BaSrAu2Bi2 (P-3m1) by r2SCAN+rVV10 => bulk elastic modulus 48 GPa